DFT results

[r2SCAN meta-GGA] tetragonal La₂Ni₃AlSi₄ in P4̄m2: shear modulus G = 71.8 GPa, tensile modulus = 180 GPa, Poisson's ratio ν = 0.26, crystal density = 5.91 g/cc, bulk modulus −V(∂P/∂V) = 123 GPa, universal elastic anisotropy index = 0.36
[r2SCAN meta-GGA] orthorhombic Gd₃Ru₂Ge₃ in Cmcm: shear modulus G = 54.4 GPa, tensile modulus = 138 GPa, Poisson's ratio ν = 0.27, crystal density = 9.02 g/cc, bulk modulus −V(∂P/∂V) = 101 GPa, universal elastic anisotropy index = 0.25
[r2SCAN meta-GGA] tetragonal magnesium tin nitride in I4̄2d: shear modulus G = 64.6 GPa, tensile modulus = 167 GPa, Poisson's ratio ν = 0.29, crystal density = 5.09 g/cc, bulk modulus −V(∂P/∂V) = 133 GPa, universal elastic anisotropy index = 1.6
[r2SCAN meta-GGA] cubic AgZnF₃ in Pm3̄m: shear modulus G = 30.7 GPa, tensile modulus = 83.5 GPa, Poisson's ratio ν = 0.36, crystal density = 6.04 g/cc, bulk modulus −V(∂P/∂V) = 98.6 GPa, universal elastic anisotropy index = 0.56